MS1 run on RbLiTe [P4/nmm], Ba substituting for Rb, 1 in 16 (remark: doubtful) finished: net magnetic moment of the simulation cell (spin only) = 0.991 Bohr magnetons
LDA run on trigonal CsScHgF₆ [P312], neutral fluorine self-interstitial, 27-site supercell finished: net magnetic moment of the simulation cell (spin only) = 0.999 Bohr magnetons, maximum site-projected spin moment = 0.213 Bohr magnetons
PBEsol run on monoclinic In₂Ga₃PSb₄ [Cm], neutral indium vacancy (site 1 of 2), 30-site supercell (remark: doubtful) finished: net magnetic moment of the simulation cell (spin only) = 0.243 Bohr magnetons, maximum site-projected spin moment = 0.026 Bohr magnetons
WC run on M'-lutetium orthotantalate, strontium at the lutetium position, site fraction 1/4 finished: net magnetic moment of the simulation cell (spin only) = 0.933 Bohr magnetons, maximum site-projected spin moment = 0.086 Bohr magnetons